1. beta-NaS (#194), (11-20) facet, t_film = 11.2 Å: PBEsol ionization potential 4.10 eV
2. O2 Si1, (001)-oriented film, about 9 Å thick, with sulfur in place of the outermost oxygen: HSEsol ionization potential 7.92 eV
3. HfSSe (P-3m1), sheet, 4 layers: PBE+D3(BJ) ionization potential 5.69 eV
4. B1 Ga1 N2 (#156), (11-20) facet, t_film = 5.7 Å: PBEsol ionization potential 5.23 eV